SrSnGeO5 (space group C2/c)
functional: r²SCAN with independent particles and HSE06's gap, at 589 nm
double refraction at 589 nm (if that is longer than the direct-gap wavelength): 0.037
n at 589 nm (for ħω < direct Eg): 1.82

barium lanthanum fluoride BaLaF5 (space group P21/c, monoclinic)
functional: DFT (r2SCAN)
cell volume per atom: 15.6 A^3/atom